Q: What does HSE06 give for BiAl2O3F3 (P63cm)?
A: The calculated band gap is 6.22 eV.

Task: estimate the HSE06 result for CuPt-ordered In0.5Ga0.5P.
Answer: calculated least direct gap 1.54 eV and calculated band gap with spin-orbit coupling 1.50 eV
When it is measured, the band gap is 1.85 eV (CuPt-ordered, 298 K, ordered alloy, smallest gap observed).

Q: What does r2SCAN give for Sc6Hf2WC8 (Cm)?
A: The volume is 13.3 Å³/atom.

Task: estimate the r2SCAN+rVV10 result for monoclinic SrSiN2 (P21/c, no. 14).
Answer: shear modulus 39 GPa and Young's modulus 104 GPa